First-principles data

hybrid DFT (HSE06) gives Fe8Co2SnSi (I4/mmm) a net magnetic moment of 2.24 μB/atom.

PET-OMat-S (machine-learned potential) predicts that Fe2GaC (C2/m) (remark: not the ground state) has a formation energy of -0.04 eV/atom.